Computed values

[TiCl$_2$(H$_2$O)$_4$]²⁺(aq), singlet octahedral complex; B3LYP-D4/C-PCM with 12 explicit outer waters; d$_{avg}$(Ti–Cl) 2.260 angstrom; mean bond length ⟨Ti–O$_w$⟩ 2.026 angstrom; H-bond count with outer waters (solute as donor) 7; count of accepted hydrogen bonds from outer-sphere water 1
[TiOCl$_4$(H$_2$O)]²⁻ dianion in the aqueous phase, singlet octahedral complex; B3LYP-D4/C-PCM with 12 explicit outer waters; d$_{avg}$(Ti–Cl) 2.443 angstrom; average Ti–O(oxo) bond length 1.641 angstrom; mean bond length ⟨Ti–O$_w$⟩ 2.622 angstrom; H-bond count with outer waters (solute as donor) 2; count of accepted hydrogen bonds from outer-sphere water 7
neutral complex [TiCl$_3$(OH)(H$_2$O)$_2$] in water, singlet octahedral complex; B3LYP-D4/C-PCM with 12 explicit outer waters; d$_{avg}$(Ti–Cl) 2.391 angstrom; mean Ti–O(hydroxido) bond length 1.744 angstrom; mean bond length ⟨Ti–O$_w$⟩ 2.080 angstrom; H-bond count with outer waters (solute as donor) 5; count of accepted hydrogen bonds from outer-sphere water 4